First-principles data

- amorphous InGaZnO4, Ga atom (bonded to 4 O; 2.71 Å from the defect) at interstitial H (charge -1; as a hydroxyl; nearest metals Ga at 2.5 Å, Ga at 2.7 Å, In at 2.8 Å, Ga at 3.2 Å and Zn at 3.2 Å): HSE06 on r2SCAN geometries (remark: such values missed their lab check; a learned potential made the glass; it may ionize in a larger cell; metals trap two of the electrons, and in HSE06 such forms are almost never as stable as charge +1; includes a lasting rearrangement of the glass) C_Q(⁷¹Ga) 13.0 MHz